First-principles data

According to r2SCAN+rVV10, CH4 on the bare In0.5Ga0.5As(110) surface (associative (non-dissociative) adsorption at 0.69 nm⁻²) (remark: the alloy is an ordered stand-in) has a shortest nonbonded distance from adsorbate C to surface In of 3.17 Å and a largest change in C-H bond length on adsorption of 0.004 Å.